DFT results

A Zn atom (bonded to 3 O; to 4 O without the defect; 3.69 Å from the defect) at an O vacancy holding one H (charge -1; as H on metal; the missing O was bonded to 4 Zn; nearest metals Zn at 1.7 Å, Zn at 1.8 Å, Zn at 2.3 Å, Zn at 3.2 Å and Zn at 3.4 Å) in amorphous indium zinc oxide with an atomic In:Zn ratio of 1:2 was studied in r2SCAN meta-GGA (remark: not checked against measurements; a learned potential made the glass; it may ionize in a larger cell; metals trap two of the electrons, and in HSE06 such forms are almost never as stable as charge +1; includes a lasting rearrangement of the glass; without the cell's charged background, about 0.2 eV higher per unit of positive charge; with the core hole its sign may differ), where its Zn 1s binding energy shift without final-state effects, relative to the Zn average in the defect-free film equals 0.54 eV and its initial-state Zn 1s core-level shift (CLS) from the same atom's binding energy in the pristine structure equals 0.31 eV.
A Zn atom (with a share of the trapped electrons; neighbours O at 1.91, 1.94 and 2.07 Å; nearest metal In at 2.66 Å; 1.99 Å from the defect) at an O vacancy with one H 3.5 Å away (charge -1; as H on metal; the missing O was bonded to 1 In and 3 Zn; the metals nearest to the vacant site are In at 1.6 Å, In at 1.8 Å, Zn at 2.0 Å, Zn at 3.6 Å and In at 3.9 Å) in amorphous InGaZnO4 (cooled at 270 K/ps) was studied in r2SCAN meta-GGA (remark: not checked against measurements; a learned potential made the glass; metals trap two of the electrons, and in HSE06 such forms are almost never as stable as charge +1; includes a lasting rearrangement of the glass; without the cell's charged background, about 0.2 eV higher per unit of positive charge; with the core hole its sign may differ), where its Zn 1s binding energy shift without final-state effects, relative to the Zn average in the defect-free film equals 1.14 eV and its initial-state Zn 1s core-level shift (CLS) from the same atom's binding energy in the pristine structure equals 1.14 eV.
Within r2SCAN meta-GGA, a Zn atom (bonded to 4 O; 3.54 Å from the defect) at interstitial H (charge -1; as H on metal; nearest metals Zn at 1.6 Å, Zn at 1.6 Å, Ga at 3.0 Å, Zn at 3.5 Å and Zn at 3.6 Å) in amorphous Ga-Zn oxide (Ga:Zn = 1:2) (remark: not checked against measurements; a learned potential made the glass; usually not the lowest form at this charge; includes a lasting rearrangement of the glass; without the cell's charged background, about 0.2 eV higher per unit of positive charge; with the core hole its sign may differ) is found to have a Zn 1s binding energy shift without final-state effects, relative to the Zn average in the defect-free film of 0.38 eV and an initial-state Zn 1s core-level shift (CLS) from the same atom's binding energy in the pristine structure of 0.06 eV.
A Zn atom (bonded to 4 O; 3.76 Å from the defect) at an O vacancy holding one H (charge +1; as H on metal; the missing O was bonded to 4 In; nearest metals In at 2.0 Å, In at 2.0 Å, In at 2.3 Å, In at 3.6 Å and In at 3.6 Å) in amorphous In-Ga-Zn oxide (In:Ga:Zn = 5:1:3) was studied in r2SCAN meta-GGA (remark: not checked against measurements; a learned potential made the glass; without the cell's charged background, about 0.2 eV higher per unit of positive charge; with the core hole its sign may differ), where its Zn 1s binding energy shift without final-state effects, relative to the Zn average in the defect-free film equals 0.17 eV and its initial-state Zn 1s core-level shift (CLS) from the same atom's binding energy in the pristine structure equals 0.02 eV.